Simulation summary

At the LDA level, TiO2:Be (anatase, 1 Be_Ti and 1 Be_int in 16 formula units) (relaxed to zero stress, lowest-energy configuration sampled, SG P1, axes as in ideal anatase, a ≤ b) (remark: the same calculation in r2SCAN+rVV10 missed its lab check; the cell is polar, so this may be a frozen ferroelectric's response) shows a c-axis soft-mode contribution normalized to the c-axis ionic dielectric constant of 0.19.